Simulation summary

1. wolframite-type MgMoO4 (P2/c): r²SCAN heat of formation -2.5 eV atom⁻¹ [experiment: MgMoO4 (C2/m): formation enthalpy = -329.9 kcal/mol (298 K)]
2. MnO4V (C2/c, #15): r²SCAN+U volume 12 Å3/atom
3. Gd2O5Zr (P2_1/c, #14): r²SCAN (remark: the magnetic order is undecided) magnetic moment 0.0 Bohr magnetons per atom
4. Be2PtTa2 (P4/mbm, #127), (201) face: r²SCAN electron work function 4.7 eV
5. AlSiTm (Cmcm, #63), (111) face: r²SCAN surface energy per unit area 1.4 J/m^2
6. Cu4MgSn (F-43m, #216), (110) face: r²SCAN surface energy per unit area 1.4 J/m^2
7. Cu2GaInS4 (I-42m, #121): r²SCAN heat of formation -0.7 eV atom⁻¹
8. CaHf3N4 (P6_3/mmc, #194): r²SCAN shear modulus G 153 GPa, elastic modulus 373 GPa
9. C5Ti4W (R-3m, #166): r²SCAN elongation of the Wulff shape 1.01, ECS flatness 1, fraction of the Wulff shape covered by the predominant {hkl} family 100 %, mean specific surface energy of the Wulff polyhedron 1.621 J/m^2, 5 nm particle formation energy -0.644 eV atom⁻¹, sphericity of the equilibrium crystal shape 0.81
10. FeO56Si8V15 (R3, #146): r²SCAN (remark: the magnetic order is undecided) magnetic moment 0.0 Bohr magnetons per atom
11. Mg3Hg2Se5 (C2), neutral Se vacancy: r²SCAN+rVV10 ΔM_tot per vacancy 0.00 μ_B
12. AlNaPo2 (I4/mcm, #140): r²SCAN+rVV10 volume 31 Å3/atom